DFT results

oxygen vacancy near the Al2O3/Al0.25Ga0.75N(0001) interface (1.7 Å from the N-face Al0.25Ga0.75N (000-1) interface (interface 2) into the amorphous Al2O3, bonded to 3 Al) was studied in HSE06 (remark: one site in one model; a metastable level; a lower structure may be missing; this method missed its lab check), where its Et − Ev (+2/+1), Al0.25Ga0.75N equals 2.95 eV, its trap level (+2/+1) below EC of Al0.25Ga0.75N equals 0.77 eV, its +2/+1 trap level above the valence band edge of amorphous Al2O3 equals 3.84 eV and its EC − Et (+2/+1, a-Al2O3) equals 1.60 eV.
Within HISS, a near-interface Si dangling bond with three N back-bonds at Si3N4 on both polar faces of Al0.25Ga0.75N (a-Si3N4/Al0.25Ga0.75N(000-1) N-face, interface 2, 1.0 Å into the a-Si3N4) (remark: one site in one model; the same calculation in HSE06 missed its lab check) is found to have an Et − Ev (+1/0), Al0.25Ga0.75N of 3.58 eV and an Et − Ev (0/-1), Al0.25Ga0.75N of 4.03 eV.